DFT results

Ga5NiY3 (space group No. 189)
functional: r²SCAN
interband ε2 (3 eV): 17
interband ε2 (5 eV): 8.1